Computed values

| compound | space group | system | method | remark | result |
|---|---|---|---|---|---|
| 4H-SiC | - | beryllium incorporated on the carbon sublattice (Be(C)), 4H polytype, charge -2, on the C site with 4 Si at 1.89 Å, atom: Si with 3 C at 1.91 to 1.92 Å and 1 Be at 1.95 Å, 1.9 Å from the defect | r2SCAN ΔSCF | such values missed their lab check; metastable, as the same atoms form a lower defect; the frozen core may make Si's shifts 10 to 20% too large | silicon 2p core-electron binding energy minus its value at the same site in the defect-free lattice -2.26 eV; Si 2p core-level binding energy shift relative to the average over Si sites in the perfect crystal -2.24 eV; Si 2p BE shift due to initial-state effects, relative to the same lattice site in the pristine bulk -2.03 eV; final-state relaxation contribution to the Si 2p BE shift from the perfect-lattice value at the same site -0.23 eV |
| gaseous AlH(OiPr) | - | name: hydrido(isopropoxo)aluminium | binary-encounter-Bethe (BEB) theory on G0W0 levels//ωB97X-D3(BJ) | this method missed its lab check | total electron-impact ionization cross section at the peak 14.2 Å² |
| Si(111) surface with each topmost Si atom capped by a single CH₃ | - | etch step (*Si)3Si(CH3) + HCl(g) → (*Si)3SiCl + CH4(g) (HCl replacing CH3), 1.15 nm² slab model | HSE06-D3(BJ)//r2SCAN+rVV10 with a ωB97M-V cluster correction | r2SCAN+rVV10 missed its lab check on barriers; a lower path may exist | barrier height ΔE‡ above the adsorbed pre-reaction complex 2.17 eV; ΔETS vs. isolated reactants 2.04 eV; Ea,rev (from adsorbed products) 3.43 eV; max(E_later − E_earlier) over all pairs of states on the reaction pathway, desorption included 2.17 eV |
| monoclinic HfO2 | P21/c | Nb on Hf's site next to Y on Hf's site, charge +1, spin 1/2, about C1 symmetry | HSE06 | - | N↑ − N↓ summed over all Hf atoms -0.03 electrons; N↑ − N↓ summed over all Nb atoms 0.00 electrons; N↑ − N↓ summed over all O atoms 1.04 electrons; N↑ − N↓ summed over all Y atoms 0.00 electrons |
| F/a-SiO₂ at 4.1 F atoms nm⁻² | - | C atom (bonded to 2 H, C and P) of intact adsorbed BuPO3H2, adsorption density 0.69 nm⁻² | HSE06 ΔSCF on r2SCAN+rVV10 geometries | not checked against measurements; one small patch, and a learned potential made the glass; the surface is metastable, as it has a lower form | core-level C 1s binding-energy shift (relative to C bonded to 2 H, C and P in gaseous BuPO3H2) 0.94 eV |
| clean h-La₂O₃(0001) surface | - | band of the Si-O stretch of O bonded to three La and Si (mixed with the rock of CH3 bonded to Si; skeletal bend at La bonded to six O; the lower in wavenumber of 2 such; one mode per cell) at the reacting site after the step SiMe3(NMe2) → SiMe3* + NMe2*, A_cell = 1.2 nm² | rev-vdW-DF2 | the product may have lower forms | mean length of the bonds involved in the stretch 1.672 Å |
| gaseous MgH(tBu) | - | name: (tert-butyl)hydridomagnesium | binary-encounter-Bethe (BEB) theory on G0W0 levels//ωB97X-D3(BJ) | not checked against measurements | total EI cross section (70 eV) 16.0 Å²; total EI cross section (100 eV) 15.1 Å²; total EI cross section (200 eV) 11.5 Å²; total EI cross section (500 eV) 6.53 Å²; total EI cross section (1000 eV) 3.90 Å² |
| Y_B in free-standing monolayer h-BN | - | - | r2SCAN+rVV10 | depends on the cell's size; not checked against measurements | E_f(q=0) relative to hcp Y and α-B 2.77 eV |
| alpha-Al₂O₃ | - | osmium incorporated on the aluminum sublattice (Os(Al)), charge +1, spin 1, about C1 symmetry, nucleus: O with 3 Al at 1.85 to 2.00 Å and 1 Os at 1.99 Å, 1.99 Å from the atom with the most spin | PBEsol on HSE06 geometries | not fully relaxed | isotropic ¹⁷O hyperfine constant A_iso -1.49 MHz; anisotropic part b of the ¹⁷O hyperfine interaction (A∥ = a_iso + 2b) -5.25 MHz; atomic spin population (Voronoi partitioning) 0.073 electrons |
| CH₃OH* → CH₃O* + H* on Ir(111) already carrying 9.7 × 10¹⁴ O adatoms/cm² | - | lateral cell area: 1.03 nm² | harmonic transition-state theory on optB88-vdW//rev-vdW-DF2 | the same calculation in rev-vdW-DF2 missed its lab check on clean surfaces' barriers; the barrier may be too high, as the path starts above the reactants' lowest state; the layer rearranges into a higher form than its reference, and a lower one may exist; the search may have missed a lower arrangement of the layer | log10 of the probability of reaction per impinging gas molecule at 300 °C, provided the layer does not block it -10.1 |
| Rh | Fm3̄m, No. 225 | brittle cleavage along a (111) sheet of Fe solutes occupying Rh lattice sites, 4.0 Fe atoms/nm² (1 per 4 primitive surface cells), charge-neutral supercell, cleaved between atomic layers 2.19 Å apart | r2SCAN | r2SCAN probably overstates the clean faces' magnetism | max. atomic magnetic moment (rigid cleavage, fully separated) 3.45 Bohr magnetons |
| SiH4 adsorbed on Si-terminated C54-TiSi2(111) precovered with 3.9 (Cp) per nm² | - | lateral cell area: 1.82 nm² | rev-vdW-DF2 | the layer has a lower arrangement that the search missed | sum of net atomic Bader charges over the adsorbate 0.00 e; change in surface work function after adsorption 0.01 eV; highest-frequency harmonic mode of the adsorbate 2190 cm-1 |
| MoO₂Br₂* → MoO₂Br* + Br* on Mo(321) already carrying 16.2 × 10¹⁴ B adatoms/cm² | - | lateral cell area: 1.11 nm² | r2SCAN+rVV10//rev-vdW-DF2 | the same calculation in rev-vdW-DF2 missed its lab check on clean surfaces' barriers; the search may have missed a lower arrangement of the layer | apparent activation barrier, referenced to the gas-phase reactant -3.30 eV |
| HF-mediated Si–O bond scission in the SiO₂ model cluster SiF₃-OSiH₃ in water | - | 2 additional explicit H₂O, etchant at 1 mol L⁻¹, associative reaction path | ωB97M-V/C-PCM//B3LYP-D4 | this method missed its lab check | ΔG of the reactant complex vs. separated reactants (25 °C) 29.6 kJ mol⁻¹; ΔG‡(TS1) vs. separated reactants (Si–F formation + H transfer, 25 °C) 40.5 kJ mol⁻¹; relative Gibbs energy of intermediate 1 (adduct, 25 °C, separated reactants = 0) 29.4 kJ mol⁻¹; ΔG‡ of TS2 (Si–O bond making with H transfer, 25 °C) measured from the separated reactants 59.1 kJ mol⁻¹; ΔG of the second intermediate vs. separated reactants (adduct, 25 °C) 15.5 kJ mol⁻¹; G_rel of the 3rd TS (Si-O bond-breaking step, T = 25 °C, zero at isolated reactants) 41.6 kJ mol⁻¹ |
| amorphous In₂O₃ | - | O atom (bonded to 4 In; 2.72 Å from the defect) at interstitial H (charge -1; as H on metal; nearest metals In at 2.1 Å, In at 2.2 Å, In at 2.4 Å, In at 2.5 Å and In at 3.2 Å) | r2SCAN | not checked against measurements; a learned potential made the glass; usually not the lowest form at this charge; includes a lasting rearrangement of the glass; without the cell's charged background, about 0.2 eV higher per unit of positive charge; with the core hole its sign may differ | O 1s XPS binding energy shift (initial-state approximation) referenced to the mean of all O sites in the defect-free film 0.49 eV; initial-state chemical shift of the O 1s XPS binding energy from the same atom's defect-free value 0.16 eV |
| gaseous Hf(NH2)3(NMe2) | - | name: triamido(dimethylamido)hafnium | binary-encounter-Bethe (BEB) theory on G0W0 levels//ωB97X-D3(BJ) | not checked against measurements | total electron-impact ionization cross section at the peak 22.8 Å²; electron energy at the peak of the ionisation cross section 73 eV |